Calculated properties

r²SCAN run on low-density amorphous InGaZnO₄ (5.53 g/cm³), O atom (bonded to 2 In, 1 Ga and 1 Zn; 3.61 Å from the defect) at an O vacancy (charge 0; the missing O was bonded to 2 In and 2 Zn; nearest metals In at 1.6 Å, In at 1.9 Å, Zn at 2.4 Å, Zn at 3.1 Å and Ga at 3.6 Å) (remark: not checked against measurements; a learned potential made the glass; with the core hole its sign may differ) finished: O 1s binding energy shift in the initial-state approximation, relative to the O mean in the pristine film = 0.83 eV, O 1s binding energy shift in the initial-state approximation, relative to the same atom without the defect = -0.03 eV
transition-state theory on r2SCAN+rVV10 run on bare C54-TiSi2(001), reaction MoO2Cl2 → MoOCl2* + O* at a full inhibitor layer of ethanol (bound by EtOH → C2H5O* + H*; 5.1 per nm²), 1.57 nm² cell, gas at 10 Pa (remark: not checked against measurements; from a constrained structure, not a true saddle; the inhibitors move aside, over an unknown barrier; the product can fall back, so it assumes a further step that takes 1 s; the slab has a lower form; the top may be a constrained point on the way into the layer; with estimated vibrations) finished: base-10 logarithm of the per-site net rate in s⁻¹ at 250 °C, assuming no competing reactions = 1.0, base-10 logarithm of the per-site net rate in s⁻¹ at 400 °C, assuming no competing reactions = 0.5, base-10 logarithm of the per-site net rate in s⁻¹ at 550 °C, assuming no competing reactions = -1.5
transition-state theory on optB88-vdW//r2SCAN+rVV10 run on bare W(110), reaction Hf(OtBu)4 → C16H35HfO4* + H* (by C-H scission; Hf(OtBu)4 = tetrakis(tert-butoxo)hafnium) at a full inhibitor layer of trimethoxy(propyl)silane (bound by Si(nPr)(OMe)3 → SiC5H13O2* + CH2O* + ½ H2; 2.0 per nm²), 1.48 nm² cell, gas at 10 Pa (remark: not checked against measurements; an unconfirmed saddle; assumes that the H is carried off; the inhibitors move aside, over an unknown barrier; with estimated vibrations) finished: base-10 logarithm of the per-site net rate in s⁻¹ at 150 °C, assuming no competing reactions = -12.5, base-10 logarithm of the per-site net rate in s⁻¹ at 250 °C, assuming no competing reactions = -11.5, base-10 logarithm of the per-site net rate in s⁻¹ at 350 °C, assuming no competing reactions = -10.8
PBEsol at r2SCAN's lattice run on monoclinic HfO2 (space group P21/c), interstitial H next to interstitial N, charge 0, C1 symmetry, local vibrational mode: the 3rd highest of 4, a bend or wag of H across its bond to N finished: ν_harm = 961 cm⁻¹
PBE0-D3(BJ)//ωB97X-D3(BJ) run on the gas-phase dissociation c-C4F7 → C4F6 (SMILES FC1(F)[C]C(F)(F)C1(F)F) + F, parent molecule: heptafluorocyclobutyl radical (remark: not checked against measurements) finished: bond strength (BDE, 0 K) = 5.23 eV
harmonic transition-state theory on optB88-vdW//rev-vdW-DF2 run on reaction BN(C(CH3)(NCH(CH3)2))(CH(CH3)2)* → iPr-amd* + B* on Cu(111), iPr-amd: N,N'-diisopropylacetamidinate (remark: the same calculation in rev-vdW-DF2 missed its lab check on barriers) finished: log10(k_f/s⁻¹) at 200 °C = -10.3, log10(k_f/s⁻¹) at 300 °C = -6.3, log10(k_f/s⁻¹) at 400 °C = -3.6, log10 of the reverse reaction rate per site in s⁻¹ at unit coverages and 300 °C = 11.0
harmonic transition-state theory on RPBE//rev-vdW-DF2 run on CCHCHC(CH)CHC(a) → CCHCHC(C)CHC(a) + H(a) on the Ru(0001) facet finished: log10(k_f/s⁻¹) at 200 °C = 12.4, log10(k_f/s⁻¹) at 300 °C = 12.6, log10(k_f/s⁻¹) at 400 °C = 12.8, log10 of the reverse reaction rate per site in s⁻¹ at unit coverages and 300 °C = 10.2
r2SCAN+rVV10 run on Ta(NtBu)(NEt2)3 adsorbed on bare monoclinic ZrO2(-111), coverage 0.56 per nm², intact (remark: at best metastable, as a reacted form is lower in r2SCAN+rVV10) finished: total Bader charge summed over the adsorbate atoms, net of nuclear charge = 0.08 e, adsorbate-induced shift of the vacuum level = -0.54 eV
r2SCAN+rVV10 run on AlMe3 adsorbed on fluorinated hexagonal La2O3(0001), with 15.0 F per nm², molecular adsorption, coverage 0.83 nm⁻² (remark: one of several forms of this termination; the surface is metastable, as it has a lower form) finished: surface deformation energy = 0.22 eV, ΔE_def of the adsorbate = 0.30 eV, interaction energy of the deformed adsorbate and surface = -1.98 eV, nonlocal correlation contribution to the adsorption energy (dispersion) = -0.38 eV
r2SCAN+rVV10 with HSE06 band edges run on Ge₄Se₃S (space group P1̄, No. 2), interstitial Cr atom (Crᵢ), atomically ordered alloy (remark: a lower state may be missing; less sure for a partly filled d or f shell) finished: (2+/+) defect level above the top of the valence band = 0.51 eV, (2+/+) defect level below the bottom of the conduction band = 0.95 eV, (+/0) defect level above the top of the valence band = 1.08 eV, (+/0) defect level below the bottom of the conduction band = 0.38 eV
LDA run on wurtzite ZnO with Mg on 41.7% of the cation sites, stress-free, one quasi-random Zn28Mg20O48 cell (remark: not checked against measurements) finished: √(C_33^D/ρ) = 6.98 km s⁻¹
HSE06 run on Sr3Au2 (space group R-3), r2SCAN structure finished: average Fermi velocity = 4.53 ×10⁵ m/s
harmonic transition-state theory on optB88-vdW//rev-vdW-DF2 run on CH₂CHCHC* dissociation to CHCHCHC* + H* on the Al₃Sc(111) surface exposing both Al and Sc (remark: the same calculation in rev-vdW-DF2 missed its lab check on barriers) finished: log10(k_f/s⁻¹) at 200 °C = 5.2, log10(k_f/s⁻¹) at 300 °C = 6.6, log10(k_f/s⁻¹) at 400 °C = 7.5, log10 of the reverse reaction rate per site in s⁻¹ at unit coverages and 300 °C = 2.7
ωB97X-D3(BJ) run on gaseous Ti(NH2)(NMe2)2, name: amidobis(dimethylamido)titanium finished: ZPE = 5.122 eV
PBE0-D3(BJ)/SMD//B3LYP-D4 with 12 explicit outer waters run on the aqueous equilibrium [Ni(OH)(H2O)5]⁺ ⇌ [Ni(OH)2(H2O)4] + H⁺ (remark: the same calculation in ωB97M-V/SMD missed its lab check; the method's mean absolute error on like measurements is 2.2 log units) finished: −log K_a at 25 °C = 9.1
r2SCAN+rVV10//rev-vdW-DF2 run on dissociation of SiH₂OCH(CH₂N(CH₃)₂)(CH₃)* into dmap* and SiH₂* on the Ni(111) surface, dmap: 1-dimethylamino-2-propoxide (remark: the same calculation in rev-vdW-DF2 missed its lab check) finished: intrinsic activation energy of the surface step, from the adsorbed reactant = 0.79 eV
scalar-relativistic ωB97M-V run on an isolated pair of neutral La and Hg atoms, lowest electronic state found, relative to the separate atoms (remark: not checked against measurements) finished: energy relative to the separated atoms at R = 1.5 Å = 44.69 eV, energy relative to the separated atoms at R = 1.6 Å = 30.83 eV, energy relative to the separated atoms at R = 1.8 Å = 14.99 eV, energy relative to the separated atoms at R = 2 Å = 7.289 eV, energy relative to the separated atoms at R = 2.2 Å = 3.425 eV, energy relative to the separated atoms at R = 2.4 Å = 1.466 eV
HSE06 run on lithium adatom on a free-standing trigonal-prismatic (2H) MoS₂ monolayer (remark: depends on the cell's size; not checked against measurements) finished: binding energy of the free neutral atom to the sheet (positive if bound) = 1.74 eV
RPBE//rev-vdW-DF2 run on adsorbed AlH(CH₃)₂I + adsorbed Cu → adsorbed Al(CH₃)₂I + adsorbed CuH on Al-terminated θ-CuAl₂(001) (remark: this method puts whole depositions too far uphill; the surface itself rearranges) finished: surface reaction energy ΔE, each adsorbate in its own cell = -0.05 eV
ωB97M-V//ωB97X-D3(BJ) run on the gas-phase dissociative ionization e⁻ + PbO2 → PbO⁺ + O + 2 e⁻ (remark: not checked against measurements; unsure, as CCSD(T) disagrees) finished: thermochemical threshold at 0 K = 10.55 eV
scalar-relativistic ωB97M-V run on isolated neutral B–Au atom pair, lowest-energy electronic solution found, head-on encounter, energy as E_CM (remark: not checked against measurements) finished: apsis of the collision at 1000 eV = 0.427 Å, apsis of the collision at 3000 eV = 0.2794 Å
LDA run on rock salt AlN with Si on 6.25% of the cation sites and compensating vacancies on 2.08% of the cation sites, stress-free, one quasi-random Al44Si3N48 cell (remark: not checked against measurements) finished: lattice parameter a = 4.001 Å
LDA run on polar orthorhombic Hf₀.₅Zr₀.₅O₂ whose cation sites are 6.25% Y and 6.25% Ga, with 3.12% of the O sites vacant to compensate, mechanically free, single Hf₁₄Zr₁₄Y₂Ga₂O₆₂ SQS, monodomain, long axis as 1, polarization as 3, sign of P taken from the fluorite reference (remark: not checked against measurements) finished: C11 = 345 GPa, C22 = 362 GPa, C33 = 381 GPa, C23 = 137 GPa, C13 = 119 GPa, C12 = 160 GPa
HSE06 ΔSCF run on Al₂O₃/Ge(001) interface, O atom (bonded to 2 Al at 1.69 to 1.72 Å with an angle of 130°; 0.9 Å into the amorphous Al2O3 from the interface) in a stack (remark: atoms' shifts narrowly missed their lab check; one small model of the interface) finished: ΔBE(O 1s) vs. the amorphous Al₂O₃ interior mean = -1.79 eV